Simulation summary

## Rb4AuHCl2 (space group P2/m, No. 10)
hybrid DFT (HSE06) results
calculated least direct gap: 3.51 eV
calculated band gap with spin-orbit coupling: 3.41 eV
calculated least direct gap with spin-orbit coupling: 3.41 eV

## KNaSn2I6 (space group R3, No. 146)
r2SCAN+rVV10 results
calculated least direct gap: 1.46 eV
calculated band gap with spin-orbit coupling: 1.15 eV

## SrEu(CN2)Br2 (space group Cm, No. 8)
hybrid DFT (HSE06) results
calculated least direct gap: 3.27 eV

## NaGdGe2O6 (space group C2/c, No. 15)
hybrid DFT (HSE06) results
calculated least direct gap: 5.35 eV

## BaZnBe2O4 (space group P-62c, No. 190)
DFT (r2SCAN) results
calculated least direct gap: 3.27 eV

## Li2AgP4O12 (space group P-1, No. 2)
hybrid DFT (HSE06) results
calculated least direct gap: 2.51 eV

## Rb2AgBr3 (space group Pnma, No. 62)
hybrid DFT (HSE06) results
calculated least direct gap: 4.02 eV
calculated band gap with spin-orbit coupling: 3.95 eV

## RbLaMnS3 (space group Cmcm, No. 63)
r2SCAN+rVV10 results
calculated least direct gap: 2.04 eV